Computed values

Within r2SCAN, Zn4SeS3 [I-42m] is found to have a magnetization M of 0.00 μB per atom.
Within HSE06, Mn<sub>3</sub>Ca<sub>2</sub>O<sub>8</sub> [C2/m] is found to have a computed E<sub>g</sub> (direct) of 3.61 eV, a ρ of 4.17 g/cc and an energy relative to the most stable decomposition products of -73 meV atom⁻¹.
PtMnF<sub>6</sub> [R-3] was studied in r2SCAN+U, where its compression modulus equals 29 GPa.
Al<sub>4</sub>Y<sub>4</sub>O<sub>11</sub> [P1] was studied in r2SCAN, where its ρ equals 5.23 g/cc, its energy relative to the most stable decomposition products equals 82 meV atom⁻¹ and its cohesive energy E<sub>c</sub> equals 6.72 eV per atom.
TiHf<sub>2</sub>O<sub>6</sub> [P4<sub>2</sub>/mnm] was studied in r2SCAN, where its formation energy from the elements equals -3.59 eV per atom.
Within r2SCAN+D4, SO<sub>2</sub> [Aea2] is found to have a formation energy from the elements of -1.06 eV per atom.
Within PBEsol, Zr2AlN [P63/mmc] is found to have a computed E<sub>gap</sub> of 0.00 eV.
Within r2SCAN+rVV10, the (210) surface of LiCaAs [Pnma] is found to have an ionization potential of 4.29 eV.
ZnNdAsO(102) [P4/nmm] was studied in r2SCAN+rVV10, where its surface formation energy equals 0.91 J/m2.
Pt<sub>6</sub>Ca<sub>2</sub>Si<sub>3</sub> [P-62m] was studied in r2SCAN, where its volume equals 17.6 Å³ per atom.
The (332) surface of Zr4MnCu [I422] was studied in r2SCAN, where its E<sub>vac</sub> − E<sub>F</sub> equals 3.79 eV.
Within r2SCAN+U, the (101) surface of CsBa2Cr2F11 [I4/mmm] is found to have a surface formation energy of 0.38 J/m2.